Simulation summary

Within r²SCAN+rVV10, the band of the C-H stretch of CH3 bonded to O (mixed with the antisymmetric C-H stretch of CH3 bonded to O; one mode per cell) at the reacting site after the step N-H* + Hf(OMe)4 → N-Hf(OMe)3* + MeOH on β-Si3N4(0001) with 6.0 NH2/nm² and 6.0 NH/nm² (1.5 nm² surface cell) (remark: the product may have lower forms) is found to have a ⟨d⟩ of the stretching bonds of 1.100 Å, a Cartesian IFC between the bonded atoms in the bond direction of 27.4 eV/Å² and a participation of the named motion in the band of 62 %.
The band of the Si-H stretch of SiH bonded to three Si (4 modes per cell) at the reacting site before the step Si-H* + SiCl4 → Si-SiCl3* + HCl on H-saturated Si(100)-2×1 (two H per dimer, one on each Si) (1.2 nm² surface cell) was studied in PBEsol, where its ⟨d⟩ of the stretching bonds equals 1.506 Å.
The band of the antisymmetric Si-O stretch of O bonded to two Si (the lower in wavenumber of 2 such; 3 modes per cell) on TMS-functionalized SiO2(101) (α-cristobalite, 2.4 OTMS and 2.4 OH per nm²) (1.6 nm² surface cell) was studied in r²SCAN+rVV10 (remark: one of several forms of this termination), where its ⟨d⟩ of the stretching bonds equals 1.626 Å and its Cartesian IFC between the bonded atoms in the bond direction equals 25.6 eV/Å².